Calculated properties

Q: What does r2SCAN give for Rh₃Fe₃Si₂ [Pmmm, #47]?
A: The site magnetic moment (max.) is 3.22 Bohr magnetons, the magnetisation μ_0M is 1.20 T, the spin polarization ratio at the Fermi energy (absolute value) is 9 % and the energy gain of the FM state over the most stable alternative spin configuration is 7 meV per magnetic atom.